Calculated properties

vacancy-compensated Y-doped ZrO$_{2}$ in the antipolar Pbca structure, 6.25% Y on cation sites, 1.56% V_O on O sites (film constrained in plane to the (001) net of the polar phase, biaxially strained by +2%, own lowest-energy orientation, alloy modeled by one Zr$_{30}$Y$_{2}$O$_{63}$ SQS) was studied in LDA (remark: not checked against measurements), where its shortest edge of the pseudocubic cell equals 4.924 Å, its middle edge of the pseudocubic cell equals 5.132 Å and its longest edge of the pseudocubic cell equals 5.325 Å.
dual cation-doped m-ZrO$_{2}$ (P21/c) with Y on 12.5% and Ce on 6.25% of cation sites and charge-compensating vacancies on 3.12% of O sites (cell and ions relaxed to zero stress, single Zr$_{26}$Y$_{4}$Ce$_{2}$O$_{62}$ SQS cell) was studied in LDA, where its shortest edge of the pseudocubic cell equals 5.171 Å, its middle edge of the pseudocubic cell equals 5.183 Å and its longest edge of the pseudocubic cell equals 5.319 Å.
ZrO$_{2}$:Gd (6.25 cat%) in the monoclinic P21/c phase with compensating V_O on 1.56% of sites (cell and ions relaxed to zero stress, single Zr$_{30}$Gd$_{2}$O$_{63}$ SQS cell) was studied in r2SCAN+rVV10 (remark: not checked against measurements), where its shortest edge of the pseudocubic cell equals 5.173 Å, its middle edge of the pseudocubic cell equals 5.234 Å and its longest edge of the pseudocubic cell equals 5.331 Å.
vacancy-compensated Ni-doped Hf$_{0.5}$Zr$_{0.5}$O$_{2}$ in the antipolar Pbca structure, 9.38% Ni on cation sites, 4.69% V_O on O sites (cell and ions relaxed to zero stress, single Zr$_{15}$Hf$_{14}$Ni$_{3}$O$_{61}$ SQS cell) was studied in LDA (remark: not checked against measurements; an electronic state is unsure), where its shortest edge of the pseudocubic cell equals 4.972 Å, its middle edge of the pseudocubic cell equals 5.025 Å and its longest edge of the pseudocubic cell equals 5.139 Å.
Sr-doped tetragonal (P42/nmc) ZrO$_{2}$ with Sr on 6.25% of cation sites and compensating vacancies on 3.12% of O sites (film constrained in plane to the (001) net of the polar phase, biaxially strained by -2%, own lowest-energy orientation, alloy modeled by one Zr$_{30}$Sr$_{2}$O$_{62}$ SQS) was studied in r2SCAN+rVV10 (remark: not checked against measurements), where its shortest edge of the pseudocubic cell equals 4.965 Å, its middle edge of the pseudocubic cell equals 5.168 Å and its longest edge of the pseudocubic cell equals 5.188 Å.
Within PBEsol, Hf$_{0.75}$Zr$_{0.25}$O$_{2}$:La (6.25 cat%) in the monoclinic P21/c phase with compensating V_O on 1.56% of sites (cell and ions relaxed to zero stress, single Hf$_{23}$Zr$_{7}$La$_{2}$O$_{63}$ SQS cell) (remark: not checked against measurements) is found to have a shortest edge of the pseudocubic cell of 5.127 Å, a middle edge of the pseudocubic cell of 5.225 Å and a longest edge of the pseudocubic cell of 5.290 Å.
N-substituted m-phase ZrO$_{2}$ (P21/c) with an anion-site N fraction of 6.25% and a compensating O-vacancy fraction of 3.12% (unstrained Zr$_{32}$O$_{58}$N$_{4}$ supercell) was studied in r²SCAN (remark: not checked against measurements), where its shortest edge of the pseudocubic cell equals 5.175 Å, its middle edge of the pseudocubic cell equals 5.219 Å and its longest edge of the pseudocubic cell equals 5.340 Å.
Sc-doped tetragonal (P42/nmc) HfO$_{2}$ with Sc on 6.25% of cation sites and compensating vacancies on 1.56% of O sites (film constrained in plane to the (001) net of the polar phase, biaxially strained by -1%, own lowest-energy orientation, alloy modeled by one Hf$_{30}$Sc$_{2}$O$_{63}$ SQS) was studied in r2SCAN+rVV10 (remark: not checked against measurements), where its shortest edge of the pseudocubic cell equals 4.969 Å, its middle edge of the pseudocubic cell equals 5.065 Å and its longest edge of the pseudocubic cell equals 5.172 Å.
La,Gd-codoped t-HfO$_{2}$ (P42/nmc) with 6.25% La and 6.25% Gd on the cation sublattice and 3.12% of O sites vacant for charge compensation (cell and ions relaxed to zero stress, single Hf$_{28}$La$_{2}$Gd$_{2}$O$_{62}$ SQS cell) was studied in PBEsol (remark: not checked against measurements; the tetragonal cell is distorted, and is tetragonal only on average), where its shortest edge of the pseudocubic cell equals 5.108 Å, its middle edge of the pseudocubic cell equals 5.112 Å and its longest edge of the pseudocubic cell equals 5.177 Å.
tetragonal (P42/nmc) HfO2 with La on 3.12% of the cation sites, Gd on 3.12% of the cation sites and compensating vacancies on 1.56% of the O sites (stress-free, one quasi-random Hf30LaGdO63 cell) was studied in LDA (remark: not checked against measurements; the tetragonal cell is distorted, and is tetragonal only on average), where its shortest edge of the pseudocubic cell equals 5.048 Å, its middle edge of the pseudocubic cell equals 5.049 Å and its longest edge of the pseudocubic cell equals 5.111 Å.
Within LDA, P21/c monoclinic HfO$_{2}$ with cation-site Y (3.12%) and anion-site F (1.56%) (cell and ions relaxed to zero stress, single Hf$_{31}$YO$_{63}$F SQS cell) (remark: not checked against measurements) is found to have a shortest edge of the pseudocubic cell of 5.062 Å, a middle edge of the pseudocubic cell of 5.147 Å and a longest edge of the pseudocubic cell of 5.226 Å.
Within LDA, Ce-doped antipolar orthorhombic Pbca Hf$_{0.25}$Zr$_{0.75}$O$_{2}$ with 6.25% of the cation sites occupied by Ce (cell and ions relaxed to zero stress, single Zr$_{23}$Hf$_{7}$Ce$_{2}$O$_{64}$ SQS cell) is found to have a shortest edge of the pseudocubic cell of 5.008 Å, a middle edge of the pseudocubic cell of 5.051 Å and a longest edge of the pseudocubic cell of 5.218 Å.
Mg-doped tetragonal (P42/nmc) HfO$_{2}$ with Mg on 3.12% of cation sites and compensating vacancies on 1.56% of O sites (film constrained in plane to the (001) net of the polar phase, biaxially strained by -2%, own lowest-energy orientation, alloy modeled by one Hf$_{31}$MgO$_{63}$ SQS) was studied in r2SCAN+rVV10 (remark: not checked against measurements), where its shortest edge of the pseudocubic cell equals 4.915 Å, its middle edge of the pseudocubic cell equals 5.118 Å and its longest edge of the pseudocubic cell equals 5.190 Å.
Within HSE06, germanium and titanium co-doped Hf$_{0.5}$Zr$_{0.5}$O$_{2}$, monoclinic P21/c polymorph, 3.12% and 3.12% of cation sites respectively (cell and ions relaxed to zero stress, single Hf$_{15}$Zr$_{15}$GeTiO$_{64}$ SQS cell) (remark: not checked against measurements) is found to have a shortest edge of the pseudocubic cell of 5.121 Å, a middle edge of the pseudocubic cell of 5.149 Å and a longest edge of the pseudocubic cell of 5.324 Å.
Within LDA, cerium-doped ZrO$_{2}$ in the polar Pca2_1 phase, Ce on 6.25% of cation sites (film constrained in plane to the (111) net of the polar phase, biaxially strained by -2%, own lowest-energy orientation, alloy modeled by one Zr$_{30}$Ce$_{2}$O$_{64}$ SQS) (remark: not checked against measurements) is found to have a shortest edge of the pseudocubic cell of 5.018 Å, a middle edge of the pseudocubic cell of 5.032 Å and a longest edge of the pseudocubic cell of 5.179 Å.
monoclinic (P21/c) ZrO2 with Al on 12.5% of the cation sites and W on 6.25% of the cation sites (stress-free, one quasi-random Zr26Al4W2O64 cell) was studied in r²SCAN (remark: not checked against measurements), where its shortest edge of the pseudocubic cell equals 5.103 Å, its middle edge of the pseudocubic cell equals 5.112 Å and its longest edge of the pseudocubic cell equals 5.355 Å.
La-doped tetragonal (P42/nmc) HfO$_{2}$ with La on 18.8% of cation sites and compensating vacancies on 4.69% of O sites (cell and ions relaxed to zero stress, single Hf$_{26}$La$_{6}$O$_{61}$ SQS cell) was studied in LDA (remark: not checked against measurements; the tetragonal cell is distorted, and is tetragonal only on average), where its shortest edge of the pseudocubic cell equals 5.113 Å, its middle edge of the pseudocubic cell equals 5.129 Å and its longest edge of the pseudocubic cell equals 5.168 Å.
Within HSE06, tetragonal HfO$_{2}$:Si (P42/nmc, Si at 6.25% of cations) (cell and ions relaxed to zero stress, single Hf$_{30}$Si$_{2}$O$_{64}$ SQS cell) (remark: not checked against measurements; the tetragonal cell is distorted, and is tetragonal only on average) is found to have a shortest edge of the pseudocubic cell of 5.038 Å, a middle edge of the pseudocubic cell of 5.056 Å and a longest edge of the pseudocubic cell of 5.205 Å.
Within HSE06, lanthanum and tantalum co-doped tetragonal-phase Hf$_{0.5}$Zr$_{0.5}$O$_{2}$ (P42/nmc), at 12.5% and 12.5% of cation sites, respectively (cell and ions relaxed to zero stress, single Hf$_{12}$Zr$_{12}$La$_{4}$Ta$_{4}$O$_{64}$ SQS cell) (remark: not checked against measurements; the tetragonal cell is distorted, and is tetragonal only on average) is found to have a shortest edge of the pseudocubic cell of 5.145 Å, a middle edge of the pseudocubic cell of 5.163 Å and a longest edge of the pseudocubic cell of 5.295 Å.
Ca-doped tetragonal (P42/nmc) ZrO$_{2}$ with Ca on 3.12% of cation sites and compensating vacancies on 1.56% of O sites (film constrained in plane to the (111) net of the polar phase, biaxially strained by +2%, own lowest-energy orientation, alloy modeled by one Zr$_{31}$CaO$_{63}$ SQS) was studied in LDA (remark: not checked against measurements; the tetragonal cell is distorted, and is tetragonal only on average), where its shortest edge of the pseudocubic cell equals 5.079 Å, its middle edge of the pseudocubic cell equals 5.079 Å and its longest edge of the pseudocubic cell equals 5.168 Å.
Within r2SCAN+rVV10, tetragonal (P42/nmc) Hf0.5Zr0.5O2 with Gd on 6.25% of the cation sites, Sc on 6.25% of the cation sites and compensating vacancies on 3.12% of the O sites (stress-free, one quasi-random Hf14Zr14Gd2Sc2O62 cell) (remark: not checked against measurements) is found to have a shortest edge of the pseudocubic cell of 5.091 Å, a middle edge of the pseudocubic cell of 5.091 Å and a longest edge of the pseudocubic cell of 5.152 Å.
Y-doped tetragonal (P42/nmc) HfO$_{2}$ with Y on 12.5% of cation sites and compensating vacancies on 3.12% of O sites (film constrained in plane to the (111) net of the polar phase, biaxially strained by +2%, own lowest-energy orientation, alloy modeled by one Hf$_{28}$Y$_{4}$O$_{62}$ SQS) was studied in r2SCAN+rVV10 (remark: not checked against measurements; the tetragonal cell is distorted, and is tetragonal only on average), where its shortest edge of the pseudocubic cell equals 5.148 Å, its middle edge of the pseudocubic cell equals 5.150 Å and its longest edge of the pseudocubic cell equals 5.155 Å.
Within r²SCAN, tetragonal (P42/nmc) ZrO2 with Gd on 6.25% of the cation sites and compensating vacancies on 1.56% of the O sites (clamped to the polar phase's (001) plane at +2% biaxial strain, in its own lowest orientation, one quasi-random Zr30Gd2O63 cell) (remark: not checked against measurements; the tetragonal cell is distorted, and is tetragonal only on average) is found to have a shortest edge of the pseudocubic cell of 5.123 Å, a middle edge of the pseudocubic cell of 5.201 Å and a longest edge of the pseudocubic cell of 5.398 Å.
titanium-doped HfO$_{2}$ in the polar Pca2_1 phase, Ti on 6.25% of cation sites (film constrained in plane to the (111) net of the polar phase, biaxially strained by 0%, own lowest-energy orientation, alloy modeled by one Hf$_{30}$Ti$_{2}$O$_{64}$ SQS) was studied in PBEsol (remark: not checked against measurements), where its shortest edge of the pseudocubic cell equals 4.996 Å, its middle edge of the pseudocubic cell equals 5.025 Å and its longest edge of the pseudocubic cell equals 5.221 Å.